With PBEsol, we obtain for the band of the symmetric Ge-H stretch of GeH3 bonded to Ge (one mode per cell) at the reacting site after the step GeH4(g) + Cl* → GeH3* + HCl(g) (at a surface Ge atom next to Si) on Cl-covered Si(001)-2×1 (2.4 nm² cell) (remark: the product may have lower forms) a mean bond length ⟨r⟩ of the stretching bonds of 1.530 Å.
With DD-RSH-CAM, we obtain for a boron-for-zirconium substitution in polar orthorhombic ZrO<sub>2</sub> (remark: this method missed its lab check) a lower end of the stable charge-state range of -1 e.
With B2GP-PLYP-D3(BJ)//ωB97X-D3(BJ), we obtain for the gas-phase dissociative electron attachment e⁻ + WOBr4 → WBr4⁻ + O (remark: not checked against measurements) a thermochemical threshold E<sub>th</sub>(0 K) of 4.04 eV.
With B2GP-PLYP-D3(BJ)//ωB97X-D3(BJ), we obtain for the gas-phase dissociation Al(C5Me5)Me → Al(C5Me5) + CH3 (remark: not checked against measurements) a dissociation energy at 0 K of 1.04 eV.
Calculations on bond scission in adsorbed SiH<sub>4</sub> yielding SiH<sub>3</sub>* + H* on the Ni/Si termination of NiSi(010) (Miller indices for b < a < c) with rev-vdW-DF2 yield a Si–H distance in the transition state, breaking bond of 2.22 Å, a magnitude of the TS imaginary frequency with the slab atoms held fixed of 474 cm^-1, a Q<sub>ads</sub>^TS (Bader, net) of -0.01 e and a ZPE difference between transition state and initial state of -0.05 eV.
With r²SCAN+rVV10, we obtain for the etch step *GaCl + Cl2(g) → *GaCl-Cl + Cl (on 1 N) (Cl2 splitting its Cl-Cl bond; once the site has reacted with 1 Cl2) on clean GaN(10-10) (0.99 nm² supercell) (remark: the saddle covers only a later part of the step) a change in activation energy on including zero-point energy, with the barrier taken from the path's initial configuration of -0.01 eV and a zero-point correction to the apparent activation barrier, measured from the separated reactants of 0.02 eV.
Calculations on Hf<sub>0.5</sub>Zr<sub>0.5</sub>O<sub>2</sub> (polar orthorhombic Pca2₁) doped with Ga on 6.25% of the cation sublattice and charge-balanced by vacancies on 1.56% of O sites (Hf<sub>15</sub>Zr<sub>15</sub>Ga<sub>2</sub>O<sub>63</sub> SQS (one configuration), (001) film strained biaxially by +2%, collective polarization reversal, o-t-o path) with HSE06 on r²SCAN+rVV10 geometries (remark: the tetragonal structure is distorted) yield a computed bandgap energy (at the transition state) of 5.05 eV.
With r2SCAN, we obtain for a C vacancy near the interface of SiO2 on 4H-SiC(11-20) (0.8 Å into the 4H-SiC from interface 2, at a site bonded to 1 O + 3 Si, Fermi level at the VBM of 4H-SiC, against graphite) (remark: one site in one model; the defect moves or rebonds away from this site; includes a wider rearrangement of the stack; not checked against measurements) a formation energy of the defect with charge q = 0 of 0.00 eV.